Simulation summary

* tetrataenite (NiFe), +1.5% uniaxial strain along [001]: DFT-LDA lowest optical phonon at the zone centre (negative if imaginary) 209.0 cm⁻¹
* HfTa4C5 in C2/m, -2.4% uniaxial strain along [010]: GGA-PBEsol volume 11.0 Å³ per atom
* alpha-SnO in P4/nmm, +1.6% uniaxial strain along [001]: r²SCAN+D3(BJ) (remark: doubtful: the gap is so narrow that the bands may be crossed or inverted) calculated smallest direct gap 2.248 eV [lab value: unstrained SnO (P4/nmm): smallest direct gap 2.5 eV]
* tetragonal CoAgAl₂ in No. 123: GGA-PBE volume 14.2 Å³ per atom
* rhombohedral Co₃NiSi₈ in No. 166: SCAN calculated band gap 0.00 eV
* monoclinic Mn₃SnP₄O₁₆ in No. 6: PBE+U volume 12.7 Å³ per atom
* tetragonal ScAlN₂ in No. 123, -0.8% biaxial strain in the (100) plane: GGA-PBEsol energy relative to the unstrained cell 2.177 meV/atom, mean in-plane stress, positive in tension -4.436 GPa
* orthorhombic PbSe in No. 63: rev-vdW-DF2 energy of formation -0.53 eV per atom [lab value: PbSe (Fm-3m): formation enthalpy -102.9 kJ/mol (298 K)]
* monoclinic In₃Al₅N₈ in No. 6: r2SCAN meta-GGA volume 12.2 Å³ per atom
* Fe3GeS4O in P-6m2, +1.2% biaxial strain in the (0001) plane: GGA-PBE volume 17.4 Å³ per atom
* tetragonal HfMoTi₂O₈ in No. 89: GGA-PBE volume 10.3 Å³ per atom
* VSe₂, isolated sheet, +2% biaxial strain in its plane: GGA-PBE electron affinity 5.31 eV
* tetragonal GeSi₅N₈ in No. 82: PET-MAD-S 1.6 (machine-learned potential) energy of formation -1.03 eV per atom
* monoclinic Mg₅ZnSe₆ in No. 12: GGA-PBEsol lowest optical phonon at the zone centre (negative if imaginary) 58.16 cm⁻¹
* trigonal CdZnTe₂ in No. 156: GGA-PBEsol elastic Debye temperature 184.5 K
* orthorhombic SCl in No. 41: rev-vdW-DF2 mean electron mass 2.37 electron masses
* SrAl2NbO6 in R32: MACE-MPA-0 (machine-learned potential) volume 10.5 Å³ per atom
* hexagonal SnSeTe in No. 186, at 1 GPa: PBE+D3(BJ) lattice constant a 3.942 Å, lattice constant c 11.89 Å, density 6.749 g/cm³, mean distance to the nearest neighbour 2.908 Å, shortest distance from Se to its first shell of neighbours 2.863 Å, longest distance from Se to its first shell of neighbours 3.207 Å
* triclinic SnGeSb₄S₈ in No. 1: GGA-PBE density 3.782 g/cm³, mean distance to the nearest neighbour 2.455 Å, lattice constant a 5.741 Å, lattice constant b 6.333 Å, lattice constant c 11.86 Å, mean distance from the S site to its first shell of neighbours 2.894 Å
* monoclinic PdNi₃Ge₄ in No. 6: r2SCAN meta-GGA calculated band gap 0.00 eV
* tetragonal Fe₂CoNi₂ in No. 107: GGA-PBEsol lattice constant a 2.428 Å, lattice constant c 18.10 Å, density 8.963 g/cm³, mean distance to the nearest neighbour 2.428 Å, shortest distance from Co to its first shell of neighbours 2.428 Å, longest distance from Co to its first shell of neighbours 2.531 Å
* CsCl-type InBi: GGA-PBE energy of formation 0.07 eV per atom
* monoclinic Ag₂NiV₃O₁₀ in No. 6: PBE+U volume 14.0 Å³ per atom
* hexagonal LiBaAs in No. 187, -1.2% biaxial strain in the (0001) plane: HSE06 hybrid DFT calculated smallest direct gap 1.220 eV
* orthorhombic RbK₂Fe₂O₄ in No. 43: PBE+U largest spin moment on one atom 4.190 μB
* orthorhombic HfTi₇Si₈ in No. 69: GGA-PBEsol energy of formation -0.61 eV per atom
* monoclinic Sc₂Sb₂SeTe₅ in No. 6: PBE+D3(BJ) calculated band gap 0.36 eV
* YLuSi2O7 in C2: LAK (remark: doubtful: it includes the strain energy of another functional's geometry) energy of formation -3.59 eV per atom
* SnGe3Se4 in Cm: RPBE volume 26.5 Å³ per atom
* cubic VN in No. 225, at 10 GPa: GGA-PBEsol density of states within about 0.2 eV of the Fermi level 0.786 states/eV per atom, mean Fermi velocity 4.687 10⁵ m/s
* MgO in P63mc: TPSS energy of formation -2.68 eV per atom [lab value: MgO (NaCl type, Fm-3m): formation enthalpy -601.7 kJ/mol (298 K)]
* tetragonal MoMnN in No. 119: MACE-MPA-0 (machine-learned potential) lowest optical phonon at the zone centre (negative if imaginary) 124.8 cm⁻¹